Computed values

PBEsol on HSE06 geometries predicts that a gallium atom occupying a phosphorus lattice site in zinc-blende InP (space group F-43m) (charge +3, spin 1/2, about Cs symmetry, nucleus: In with 4 P at 2.54 to 2.59 Å, 5.72 Å from the atom with the most spin, mean of 2 alike) (remark: this charge is never the stable one; the isotropic part lacks core polarization) has a ¹¹⁵In isotropic hyperfine constant of 61.3 MHz and an anisotropic ¹¹⁵In hyperfine interaction constant b (A∥ = a + 2b) of 9.36 MHz. PBEsol on HSE06 geometries predicts that a rhodium atom occupying an indium lattice site in bixbyite In₂O₃ (space group Ia-3) (charge +1, spin 1/2, on the In site with 6 O at a mean 2.18 Å, about Ci symmetry, nucleus: In with 6 O at 2.13 to 2.24 Å, 3.34 Å from the atom with the most spin, mean of 2 alike) (remark: the isotropic part lacks core polarization) has a ¹¹⁵In isotropic hyperfine constant of -25.2 MHz and an anisotropic ¹¹⁵In hyperfine interaction constant b (A∥ = a + 2b) of 0.28 MHz.